r2SCAN+rVV10 run on bare Co(0001), Cl atom (bonded to 3 Co of the surface) of the adsorbed product of the step AlCl3 → AlCl2* + Cl*, coverage 1.19 per nm² (remark: the product may have lower forms) finished: bond length Cl-Co (to the surface) = 2.34 Å, height above the adsorbate-free surface's top heavy atom = 1.9 Å